DFT results

The etch step (*Si)2SiCl2 + HF(g) → (*Si)SiCl2F + *SiH (HF breaking the Si-Si back bond; once the site has reacted with 1 Cl2) on Cl-terminated Si(100)-(2×1) (one Cl per dimer atom) (computational cell spanning 1.18 nm² in the surface plane) was studied in HSE06-D3(BJ)//r2SCAN+rVV10 with a ωB97M-V cluster correction (remark: r2SCAN+rVV10 missed its lab check on barriers; includes the strain of a crowded layer), where its activation barrier (from the adsorbed state) equals 1.29 eV, its transition-state energy (relative to the separated reactants) equals 1.14 eV, its reverse barrier equals 3.01 eV and its overall barrier (largest rise from any state to a later one) equals 1.29 eV.
Within ωB97M-V//r2SCAN+rVV10, the reaction O-H* + SiMe2(NMe2)2 → O-SiMe2(NMe2)* + HNMe2 (first ligand exchange) on amorphous SiO2 with 4.1 OH/nm² (cell cross-section 1.45 nm² parallel to the surface) (remark: r2SCAN+rVV10 missed its lab check on barriers; a higher saddle may lie on the way; one patch of a glass that a learned potential made; the saddle covers only a later part of the step) is found to have an activation barrier (from the start of the path) of 0.55 eV and a transition-state energy (relative to the separated reactants) of -0.75 eV.
The reaction SiH4(g) → SiH3* + H* (dissociative adsorption) at the two atoms of one dimer (bare Si and bare Si) on clean Si(001)-2×1, with one Ga atom just under the site (2.36 nm² cell) was studied in RPBE//r2SCAN+rVV10 (remark: r2SCAN+rVV10 missed its lab check on barriers), where its activation barrier (from the adsorbed state) equals 0.35 eV, its transition-state energy (relative to the separated reactants) equals 0.37 eV and its reverse barrier equals 2.02 eV.
Within r2SCAN+rVV10, the reaction MoCl5 → MoCl4* + Cl* (dissociative adsorption) on bare Cu(111) surface (cell cross-section 0.88 nm² parallel to the surface) (remark: this method missed its lab check on barriers) is found to have an activation barrier (from the adsorbed state) of 0.26 eV, a transition-state energy (relative to the separated reactants) of -3.57 eV and a reverse barrier of 0.57 eV.
The reaction N-SiH(NMe2)2* + NH2 → N-Si(NMe2)2* + NH3 (hydrogen abstraction by a radical; following N-H* + SiH(NMe2)3 → N-SiH(NMe2)2* + HNMe2; the grafted Si is bonded to one NH of the surface) on β-Si3N4(0001) terminated with 6.0 NH2 and 6.0 NH groups per nm² (calculated in a cell of 1.50 square nanometers) was studied in r2SCAN+rVV10 (remark: not checked against measurements; no saddle was found), where its activation barrier (from the start of the path) equals 0.00 eV and its overall barrier (largest rise from any state to a later one, desorption included) equals 0.29 eV.
Within HSE06-D3(BJ)//r2SCAN+rVV10, the reaction BuPO3H2 → O2P(OH)Bu* + H* (by O-H scission; BuPO3H2 = butylphosphonic acid) on amorphous Al2O3 with 7.2 OH/nm² (cell footprint 1.11 nm²) (remark: r2SCAN+rVV10 missed its lab check on barriers; one patch of a glass that a learned potential made; other bonds change too; the slab has a lower form) is found to have an activation barrier (from the adsorbed state) of 0.77 eV and a transition-state energy (relative to the separated reactants) of -1.81 eV.
Within r2SCAN+rVV10, the reaction SiMe3(NMe2) → SiMe3* + NMe2* (dissociative adsorption) on bare bixbyite In2O3(111) (cell cross-section 1.78 nm² parallel to the surface) (remark: this method missed its lab check on barriers) is found to have an activation barrier (from the adsorbed state) of 0.66 eV, a transition-state energy (relative to the separated reactants) of -0.77 eV, a reverse barrier of 1.37 eV and an overall barrier (largest rise from any state to a later one) of 0.66 eV.
The reaction O-H* + MoCl5 → O-MoCl4* + HCl at a full inhibitor layer of aniline (bound by aniline + OH* → C6H6N* + H2O; 4.2 per nm²), less one molecule per cell, on Cu2O(100) with 5.6 bridging OH per nm² (a model of copper's native oxide) (1.43 nm² cell) was studied in r2SCAN+rVV10 (remark: not checked against measurements; an unconfirmed saddle; the adsorbed precursor is ionized, so this holds only at about one per cell), where its activation barrier (from the adsorbed state) equals 1.14 eV.
The reaction HBpin → B(pin)* + H* (HBpin = pinacolborane) on clean TiN(100) (cell footprint 1.16 nm²) was studied in RPBE//r2SCAN+rVV10 (remark: r2SCAN+rVV10 missed its lab check on barriers), where its activation barrier (from the adsorbed state) equals 1.00 eV and its transition-state energy (relative to the separated reactants) equals 1.17 eV.
The reaction RuCpEt(CO)2 → Ru(C5H5)Et(CO)* + CO (RuCpEt(CO)2 = dicarbonyl(cyclopentadienyl)(ethyl)ruthenium) on hydroxylated monoclinic ZrO2(-111), with 4.5 bridging OH per nm² (1.33 nm² cell) was studied in rev-vdW-DF2//r2SCAN+rVV10 (remark: r2SCAN+rVV10 missed its lab check on barriers), where its activation barrier (from the adsorbed state) equals 1.91 eV and its transition-state energy (relative to the separated reactants) equals 1.20 eV.
The reaction GeH4(g) → GeH3* + H* (dissociative adsorption) at neighbouring atoms of two dimers in one row (bare Ge and bare Ge) on unpassivated, adsorbate-free Ge(001) surface, 2×1 (cell cross-section 2.56 nm² parallel to the surface) was studied in RPBE//r2SCAN+rVV10 (remark: r2SCAN+rVV10 missed its lab check on barriers), where its activation barrier (from the adsorbed state) equals 0.49 eV, its transition-state energy (relative to the separated reactants) equals 0.67 eV, its reverse barrier equals 1.44 eV and its overall barrier (largest rise from any state to a later one) equals 0.67 eV.
Within ωB97M-V//r2SCAN+rVV10, the reaction N-H* + Hf(NEtMe)4 → N-Hf(NEtMe)3* + HNEtMe (Hf(NEtMe)4 = tetrakis(ethylmethylamido)hafnium) on amorphous Si2N2O surface terminated with 1.7 NH2, 3.4 OH and 3.4 NH groups per nm² (cell footprint 1.18 nm²) (remark: r2SCAN+rVV10 missed its lab check on barriers; crowded by its periodic images; its edge-sharing tetrahedra may be unusually reactive; one patch of a glass that a learned potential made; the slab has a lower form) is found to have an activation barrier (from the adsorbed state) of 0.44 eV and a transition-state energy (relative to the separated reactants) of -0.97 eV.
The reaction Mo(PhEt)2 → C16H19Mo* + H* (by C-H scission; Mo(PhEt)2 = bis(ethylbenzene)molybdenum) at a full inhibitor layer of butanethiol (bound by BuSH → C4H9* + S* + ½ H2; 2.7 per nm²), less one molecule per cell, on bare W(110) surface (cell footprint 1.48 nm²) was studied in r2SCAN+rVV10 (remark: not checked against measurements), where its activation barrier (from the adsorbed state) equals 0.40 eV.
Within r2SCAN+rVV10, the reaction (O)2Hf(NEtMe)2* + H2O → (O)2Hf(NEtMe)(OH)* + HNEtMe (co-reactant's ligand exchange; following O-H* + Hf(NEtMe)4 → O-Hf(NEtMe)3* + HNEtMe and then O-H* + O-Hf(NEtMe)3* → (O)2Hf(NEtMe)2* + HNEtMe; the grafted Hf is bonded to three O of the surface) on hydroxylated m-HfO2(-111) (2.3 terminal OH nm⁻², 2.3 bridging OH nm⁻²) (cell cross-section 1.31 nm² parallel to the surface) (remark: this method missed its lab check on barriers) is found to have an activation barrier (from the adsorbed state) of 0.77 eV, a transition-state energy (relative to the separated reactants) of -0.62 eV, a reverse barrier (from the adsorbed products) of 0.71 eV and an overall barrier (largest rise from any state to a later one, desorption included) of 1.44 eV.
The etch step CHF3(g) → CHF2 (on 2 Co) + F (on 3 Co) (CHF3 breaking its C-F bond) on bare Co(0001) surface (simulation cell with a 0.84 nm² cross-section parallel to the surface) was studied in RPBE//r2SCAN+rVV10 (remark: not checked against measurements), where its activation barrier (from the adsorbed state) equals 1.61 eV, its transition-state energy (relative to the separated reactants) equals 1.77 eV, its reverse barrier equals 1.22 eV and its overall barrier (largest rise from any state to a later one) equals 1.77 eV.
Within r2SCAN+rVV10, the reaction NH2* + H* → NH3(g) (recombinative desorption) at two neighbouring top atoms (Ga-NH2 and Ga-H) on otherwise hydrogen-terminated GaN(0001) surface with one substitutional silicon atom on the nearest same-sublattice top-layer site not bonded to the reaction site (θ(H) = 3/4, in-plane cell area 1.05 nm²) (remark: this method missed its lab check on barriers; a higher saddle may lie on the way; the surface rearranged as it relaxed) is found to have an activation barrier of 1.81 eV, a reverse barrier (from the adsorbed products) of 0.45 eV and an overall barrier (largest rise from any state to a later one, desorption included) of 2.81 eV.
Within HSE06-D3(BJ)//r2SCAN+rVV10, the ligand transfer F* + CCl4 → Cl* + CFCl3, which hands Cl to a top Zn atom (originally bonded to 4 F and 1 O) on surface-fluorinated wurtzite ZnO(10-10), θ(F) = 11.9 nm⁻² (simulation cell with a 1.34 nm² cross-section parallel to the surface) (remark: r2SCAN+rVV10 missed its lab check on barriers; a higher saddle may lie on the way; the surface is metastable, as it has a lower form) is found to have an activation barrier (from the adsorbed state) of 0.79 eV, a transition-state energy (relative to the separated reactants) of 0.32 eV and a reverse barrier (from an intermediate) of 0.84 eV.
The reaction O-H* + SiMe2(NMe2)2 → O-SiMe2(NMe2)* + HNMe2 (SiMe2(NMe2)2 = bis(dimethylamino)dimethylsilane) on Ru(0001) surface covered by disordered RuO2 with 3.8 OH/nm² (Ru native-oxide model) (cell footprint 1.57 nm²) was studied in RPBE//r2SCAN+rVV10 (remark: r2SCAN+rVV10 missed its lab check on barriers; a higher saddle may lie on the way; includes a change of the surface's moments; includes a rearrangement of the surface; its electronic state is in doubt; one patch of a glass that a learned potential made), where its activation barrier (from the adsorbed state) equals 1.08 eV.
Within rev-vdW-DF2 on r2SCAN+rVV10 geometries, the reaction P-O + NH3 → P-NH2 + H-O of one molecule with one P-O bond in Si28B6P4O75 model of BPSG with three B and two P for every 14 Si (at a 1.58 Å scissile bond chosen as representative, where the attacked phosphorus has 4 O ligands and the leaving oxygen binds 1 B and 1 P at 140° to the bond) (remark: barely checked against measurements; the glass is a bond-switching model; other bonds change too; probably about 0.2 eV too low, to judge by coupled cluster on molecules; includes the molecule's move from another atom, where it may react more easily) is found to have an activation barrier (from the molecule's lowest state beside the bond) of 2.24 eV.
The ligand transfer F* + SOCl2 → Cl* + SOFCl, which hands Cl to a top Hf atom (originally bonded to 6 F) on HfF4(100) (simulation cell with a 1.52 nm² cross-section parallel to the surface) was studied in rev-vdW-DF2//r2SCAN+rVV10 (remark: r2SCAN+rVV10 missed its lab check on barriers; a higher saddle may lie on the way; a lower path may exist), where its activation barrier (from the adsorbed state) equals 1.06 eV, its transition-state energy (relative to the separated reactants) equals 0.20 eV, its reverse barrier (from the adsorbed products) equals 0.24 eV and its overall barrier (largest rise from any state to a later one, desorption included) equals 1.13 eV.
The reaction Si-H* + Ge2H6 → Si-GeH2(GeH3)* + H2 on Si0.5Ge0.5(100)(2×1) at 1 ML H coverage (one H on each dimer atom) (cell footprint 1.22 nm²) was studied in rev-vdW-DF2//r2SCAN+rVV10 (remark: r2SCAN+rVV10 missed its lab check on barriers; one random arrangement of the alloy), where its activation barrier (from the adsorbed state) equals 1.94 eV and its transition-state energy (relative to the separated reactants) equals 1.60 eV.
The etch step *AuF2 + *F → AuF3(g) (the Au is an adatom, and takes F from the terrace) on Au(111) with 0.9 F per nm² on its terrace (1.16 nm² cell) was studied in RPBE//r2SCAN+rVV10 (remark: not checked against measurements), where its activation barrier equals 0.64 eV, its reverse barrier (from the adsorbed products) equals 0.27 eV and its overall barrier (largest rise from any state to a later one, desorption included) equals 1.93 eV.
The ligand transfer O* + SF4 → O-SF3* + F*, which hands F to a top W atom (originally bonded to 5 O) on bare monoclinic WO3(001) (1.08 nm² cell) was studied in ωB97M-V//r2SCAN+rVV10 (remark: not checked against measurements; a higher saddle may lie on the way; a lower path may exist), where its activation barrier (from the adsorbed state) equals 1.56 eV, its transition-state energy (relative to the separated reactants) equals 0.62 eV, its reverse barrier equals 0.78 eV and its overall barrier (largest rise from any state to a later one) equals 1.56 eV.
The reaction O-H* + Ru(EtCp)(NC4H4) → O-Ru(NC4H4)* + EtCpH (Ru(EtCp)(NC4H4) = (ethylcyclopentadienyl)(pyrrolyl)ruthenium) on amorphous TiO2 with 4.1 OH/nm² (cell footprint 1.46 nm²) was studied in r2SCAN+rVV10 (remark: this method missed its lab check on barriers; one patch of a glass that a learned potential made; the saddle may be that of another motion), where its activation barrier (from the adsorbed state) equals 1.93 eV and its transition-state energy (relative to the separated reactants) equals 0.17 eV.